Calculated properties

1. Ge:Te (Fd-3m, [Te] = 8.1×10²⁰ cm⁻³, 1.85% of Ge sites), periodic array of neutral dopants, at the undoped r2SCAN lattice, no spin-orbit coupling, conduction band edge taken at L: r2SCAN (remark: not checked against measurements) CBM-referenced Gamma-valley energy of the dopant-free host -0.062 eV, change in Γ-valley energy upon doping, measured from the conduction band edge 0.138 eV, E_c(0.81 ΓX) − E_CBM in the undoped host 0.346 eV, change in E_valley − E_c on doping for the conduction valley at k = 0.81 ΓX 0.038 eV
2. crystalline germanium (Fd-3m) doped to 1.4×10²¹ cm⁻³ with substitutional nitrogen (3.12 atomic percent), periodic array of neutral dopants, at the undoped r2SCAN lattice, no spin-orbit coupling, conduction band edge taken at L: LAK on r2SCAN geometries (remark: not checked against measurements) CBM-referenced Gamma-valley energy of the dopant-free host 0.032 eV, E_c(0.81 ΓX) − E_CBM in the undoped host 0.301 eV
3. Ge (Fd-3m) with Sn on 0.781% of the Ge sites (3.4×10²⁰ cm⁻³), periodic array of neutral dopants, at the undoped r2SCAN lattice, no spin-orbit coupling, conduction band edge taken at L: HSE06 on r2SCAN geometries (remark: not checked against measurements) CBM-referenced Gamma-valley energy of the dopant-free host -0.041 eV, change in Γ-valley energy upon doping, measured from the conduction band edge 0.007 eV, E_c(0.81 ΓX) − E_CBM in the undoped host 0.322 eV, change in E_valley − E_c on doping for the conduction valley at k = 0.81 ΓX -0.008 eV
4. Ge:Ga (Fd-3m, [Ga] = 6.8×10²⁰ cm⁻³, 1.56% of Ge sites), periodic array of neutral dopants, at the undoped r2SCAN lattice, no spin-orbit coupling, conduction band edge taken at L: TASK on r2SCAN geometries (remark: not checked against measurements) CBM-referenced Gamma-valley energy of the dopant-free host -0.077 eV, change in Γ-valley energy upon doping, measured from the conduction band edge 0.022 eV, E_c(0.81 ΓX) − E_CBM in the undoped host 0.439 eV, change in E_valley − E_c on doping for the conduction valley at k = 0.81 ΓX -0.015 eV
5. Ge:P (Fd-3m, [P] = 2.0×10²⁰ cm⁻³, 0.463% of Ge sites), periodic array of neutral dopants, at the undoped r2SCAN lattice, no spin-orbit coupling, conduction band edge taken at L: LAK on r2SCAN geometries (remark: not checked against measurements) CBM-referenced Gamma-valley energy of the dopant-free host 0.032 eV, change in Γ-valley energy upon doping, measured from the conduction band edge -0.060 eV, E_c(0.81 ΓX) − E_CBM in the undoped host 0.301 eV, change in E_valley − E_c on doping for the conduction valley at k = 0.81 ΓX 0.004 eV
6. Ge (Fd-3m) with C on 1.85% of the Ge sites (8.1×10²⁰ cm⁻³), periodic array of neutral dopants, at the undoped r2SCAN lattice, no spin-orbit coupling, conduction band edge taken at L: HSE06 on r2SCAN geometries (remark: not checked against measurements; the doped cell is a semimetal) CBM-referenced Gamma-valley energy of the dopant-free host -0.035 eV, E_c(0.81 ΓX) − E_CBM in the undoped host 0.318 eV, change in E_valley − E_c on doping for the conduction valley at k = 0.81 ΓX 0.167 eV
7. Ge:C (Fd-3m, [C] = 2.0×10²⁰ cm⁻³, 0.463% of Ge sites), periodic array of neutral dopants, at the undoped r2SCAN lattice, no spin-orbit coupling, conduction band edge taken at L: TASK on r2SCAN geometries (remark: not checked against measurements) CBM-referenced Gamma-valley energy of the dopant-free host -0.077 eV, change in Γ-valley energy upon doping, measured from the conduction band edge -0.145 eV, E_c(0.81 ΓX) − E_CBM in the undoped host 0.439 eV, change in E_valley − E_c on doping for the conduction valley at k = 0.81 ΓX 0.030 eV